At the PBE+D3(BJ) level, 6H-SiC (space group P63mc) (+1.6% biaxial strain in the (0001) plane) shows a calculated lowest direct band-gap energy E_dir of 3.135 eV. Experimentally, unstrained SiC (cubic, F-43m) has a smallest direct gap of 6.0 eV (300 K). According to MS2, Cd1 Hg1 S1 Se1 (space group Pmm2) ((001) in-plane biaxial strain of +3.6%, no out-of-plane cell relaxation) (remark: doubtful: the gap is so narrow that the bands may be crossed or inverted) has a calculated lowest direct band-gap energy E_dir of 0.122 eV.